BaCd2P2 (0001) (P-3m1, no. 164)
functional: r²SCAN+rVV10
surface energy: 0.71 J/m²

GaN: GaN with 1 C and 1 O added, and 1 N removed, in charge state +2, structure 530d2c
functional: PBEsol
energy from the start: -3.36 eV

La3Ac2Ni6Si6 (001) (I4/mmm, no. 139), no spin
functional: r²SCAN+rVV10
surface energy: 0.52 J/m²

RhPb (P6/mmm), (10-10) surface
functional: PBE
work function: 3.92 eV

Os(0001) surface under +2% strain at 75 °C and 100 Pa
functional: RPBE
lowest exchange energy with the second layer: 0.00 eV
barrier of O + H: 1.67 eV
barrier of OH + H: 0.86 eV

MgHg2CdS4 (P-4m2, no. 115)
functional: HSE06
theoretical least direct gap: 1.12 eV

2H-BaCoO3
functional: r²SCAN+U
density: 6.13 g/cm³
energy above competing phases: -31 meV/atom
experimental value: density 6.1 g/cm³ (BaNiO3 type)

Ba2IrPt2 (Cmce, no. 64)
functional: r2SCAN
density: 11.35 g/cm³
energy above competing phases: 91 meV/atom
cohesive energy: 5.15 eV/atom
states at Fermi level: 0.55 per eV per atom